compound & space group & case & method & remark & result \\
\hline
ScAl$_7$N$_8$ (scandium aluminum nitride) & Cm & bismuth incorporated on the aluminum sublattice, ordered alloy, Wyckoff position 2a, coordinated by 4 N at an average distance of 1.91 Å, chemical potentials referenced to the elemental phases & r2SCAN with HSE06 band edges & not checked against measurements & E$_{form}$ (E$_{F}$ at midgap) 6.77 eV; energetically most favorable charge state, Fermi level halfway between VBM and CBM 0.00 e \\
InAl$_{3}$P$_{4}$ (indium aluminum phosphide) & P$\bar{4}$3m & chromium on the aluminum site (CrAl), an ordered alloy, with the pure elements as reservoirs & HSE06 & a hybrid suits this metal reservoir poorly; not checked against measurements & E$_{form}$ (E$_{F}$ at midgap) 1.73 eV; energetically most favorable charge state, Fermi level halfway between VBM and CBM 0.00 e; formation energy E$_{f}$ of the defect with charge +1 for a Fermi level at the top of the valence band 1.45 eV; formation energy E$_{f}$ of the defect with charge 0 for a Fermi level at the top of the valence band 1.73 eV; formation energy E$_{f}$ of the defect with charge -1 for a Fermi level at the top of the valence band 3.00 eV; formation energy E$_{f}$ of the defect with charge -2 for a Fermi level at the top of the valence band 5.39 eV \\